NaGdAg₈Cd₂Sn₄Se₈S₈ (C2, No. 5) | HSE06 | calculated smallest direct band-gap energy E_g,dir: 1.24 eV
NaCa3Si8 (R-3m) | r2SCAN | formation energy from the elements: -0.32 eV/atom
SrCo₂F₆ (Cm, No. 8) | r2SCAN | formation energy from the elements: -2.84 eV/atom
NiIr₇ (Fm3̄m, No. 225) | r2SCAN | K_0: 351 GPa